orthorhombic BaSr3Au2O [Immm] by DFT (r2SCAN) (remark: doubtful: the cell and its end members may not have kept one structure) -> energy of mixing from Ba4Au2O and Sr4Au2O in the I4/mmm structure 40.95 meV/atom
tetragonal Ba2Sr2Au2O [I4/mmm] by revTPSS (remark: doubtful: it includes the strain energy of another functional's geometry) -> energy of mixing from Ba4Au2O and Sr4Au2O in the I4/mmm structure 65.51 meV/atom